Simulation summary

Compound	System	Functional	Remark	Net Mo growth per cycle (100 °C) [atoms/nm²]	Net Mo growth per cycle (200 °C) [atoms/nm²]	Net Mo growth per cycle (300 °C) [atoms/nm²]	Net Mo growth per cycle (400 °C) [atoms/nm²]
Mo thermal ALD on Mo(111) with MoO<sub>2</sub>Cl<sub>2</sub> as the precursor and O<sub>2</sub> as the co-reactant	doses: 10 Pa for 2 s then 100 Pa for 10 s, with 5 s purges	a mean-field microkinetic model on RPBE//rev-vdW-DF2 (worse than guessing on published processes)	this model missed its lab check; saturation is unsure, as dense layers rebuild the surface; no growth of Mo, with solid Mo4O11 favoured; that may be false, as this functional puts deposition too far uphill	0.00	0.00	0.00	0.00